Calculated properties

When the H-decorated O vacancy close to the interface of GeO2 on Ge(001) (depth in a-GeO2 = 0.4 Å, relative to interface 1) is calculated with HISS (remark: one site in one model; shallow levels aren't counted; the passivant doesn't stay bonded at the defect), the stable charge state q for EF = EV (Ge) is 1 e and the defect charge state with the Fermi level at the Ge conduction band edge is -1 e.